(10-10)-oriented SiSn surface (P63mc, #186), 11.0 Å film, hydrogen-capped
functional: HSE06@PBE
electron affinity: 3.4 eV

ZrSn2S5Se (P3m1, #156), phosphorus dopant on a selenium site, 1 in 4
functional: PBE+D3(BJ)
remark: doubtful: the moment doesn't fit the electron count, so bands are partly filled on this k-mesh
net spin moment of the cell: 0.778 μB
largest spin moment on one atom: 0.206 μB

FeCu (P4/mmm, #123)
functional: SevenNet-l3i5 (machine-learned potential)
remark: doubtful: the cell and its end members may not have kept one structure
energy of mixing from Cu and Fe in the Fm-3m structure: 114.2 meV/atom

SnSi3C2Ge2 (Pmm2, #25), arsenic dopant on a germanium site (2-fold site), under +3% of biaxial strain in the (001) plane (on the ordered crystal's own axes), 1 in 8
functional: LDA
substitution energy: -0.2 eV

ScCu2N2Cl (P-6m2)
functional: r²SCAN
formation energy: -0.4 eV per atom

CsRbIn2Br3F3 (R3m, #160)
functional: PET-MAD-S 1.6 (machine-learned potential)
remark: doubtful: the cell and its end members may not have kept one structure
energy of mixing from Cs2In2Br3F3 and Rb2In2Br3F3 in the R3m structure: 4.631 meV/atom

rhombohedral dibismuth triselenide (R-3m, #166), freestanding sheet, 1 layer
functional: HSE06@PBE
electron affinity: 4.8 eV

(100)-oriented TiAsTe surface (Immm, #71), 3.5 Å film
functional: LDA
work function: 4.6 eV

(11-20)-oriented rhombohedral elemental bismuth surface, 13.7 Å film
functional: GGA-PBE
surface energy: 0.4 J/m²
measured: Bi (phase not stated): mean surface energy = 0.55 J/m² (523 K)

WSSe (R3m, #160), freestanding sheet, 2 layers
functional: r²SCAN
remark: doubtful
electron affinity: 3.3 eV

TaPt2S4Se2 (P-3m1, #164)
functional: PBE+D3(BJ)
density of states within about 0.4 eV of the Fermi level: 0.288 states/eV per atom

Ga2NP (P3m1, #156), sulfur dopant on a nitrogen site, 1 in 9
functional: GGA-PBE
density of states within about 0.4 eV of the Fermi level: 0.060 states/eV per atom